DFT results

Mg4Cd4S2AsTe5 in P2 (middle pair) was studied in PET-OMat-S (machine-learned potential), where its E_int of the pair (< 0 for attraction) equals 0.641 eV. Mo2Al2B7C in P1 (middle pair) was studied in r²SCAN+SOC (remark: doubtful: it includes the strain energy of another functional's geometry), where its E_int of the pair (< 0 for attraction) equals -0.035 eV. Ge3Ga2Si31 in #8 (close pair) was studied in DFT-LDA (remark: doubtful: it includes the strain energy of another functional's geometry), where its E_int of the pair (< 0 for attraction) equals 0.033 eV. Ga2Al9InP6Sb6 in Pm (far pair) was studied in BEEF-vdW (remark: doubtful: it includes the strain energy of another functional's geometry), where its E_int of the pair (< 0 for attraction) equals 0.016 eV.